First-principles data

| Crystal | Symmetry | System | Theory | Remark | Result |
|---|---|---|---|---|---|
| Ge(100)-(2×1), with one H on each dimer atom | - | band of the bend of GeH bonded to three Ge (2 modes per cell) at the reacting site before the step Ge-H* + SiMe3(NMe2) → Ge-SiMe3* + HNMe2, 1.3 nm² cell | rev-vdW-DF2 | not checked against measurements | infrared intensity per cell for polarization perpendicular to the surface 0.3 km/mol |
| cubic NiSc | Pm3̄m, no. 221 | (110) top surface, current in that plane and perpendicular to [001], single crystal with fully diffuse surfaces | r²SCAN + a Boltzmann size-effect model | not checked against measurements; its bulk resistivity comes from a calculation that missed its lab check | 295 K resistivity of a square nanowire, 5 nm × 5 nm cross-section 23.3 μΩ-cm; 295 K resistivity of a square nanowire, 10 nm × 10 nm cross-section 15.5 μΩ-cm; 295 K resistivity of a square nanowire, 20 nm × 20 nm cross-section 11.6 μΩ-cm |